| formula | space group | functional | remark | enthalpy of mixing ΔH_mix from the F222 end members AgIn2NiBi2 and AgIn2NiSb2 [meV atom⁻¹] |
|---|---|---|---|---|
| Ag2In4Ni2Bi3Sb | C2 | PBEsol | doubtful: the cell and its end members may not have kept one structure | -1.809 |